Simulation summary

Calculations on the (1 3 1) face of Sc6AsSe5 [C2/m] with r2SCAN meta-GGA yield an electron work function of 3.07 eV. Calculations on the (1 1 1) face of Co3PdN [Pm-3m] with r2SCAN meta-GGA yield an electron work function of 5.18 eV. Calculations on the (1 0 1) face of Mg5Rh6Ge [Immm] with r2SCAN meta-GGA yield an electron work function of 3.99 eV. With r2SCAN meta-GGA, we obtain for the (111) surface of LiZrSb [P4/nmm] an electron work function of 3.70 eV. With r2SCAN meta-GGA, we obtain for the (1 1 1) face of VFe [Pm-3m] an electron work function of 3.91 eV. Calculations on the (010) surface of Sc5As4Te [Immm] with r2SCAN+rVV10 yield an electron work function of 3.83 eV. Calculations on the (1 1 2) face of Zr4CuAl [I422] with r2SCAN meta-GGA yield an electron work function of 3.76 eV. With r2SCAN meta-GGA, we obtain for the (11-22) face of Nb2Co3Ge [P63/mmc] an electron work function of 4.26 eV. With r2SCAN meta-GGA, we obtain for the (11-20) face of delafossite PdRhO2 an electron work function of 4.59 eV. Calculations on the (2 0 1) face of Sc5Se2 [C2/c] with r2SCAN meta-GGA yield an electron work function of 3.27 eV. With r2SCAN meta-GGA, we obtain for the (1 0 0) face of La3Pd4Ga7 [C2/m] an electron work function of 3.19 eV. Calculations on the (1 1 2) face of La3Pt4In7 [C2/m] with r2SCAN meta-GGA yield an electron work function of 3.84 eV.